Calculated properties

BaI2 (space group P42/mnm) / HSE06 / calculated least direct gap 4.85 eV
NbOF (space group #10) / HSE06 / volume 15.3 Å³/atom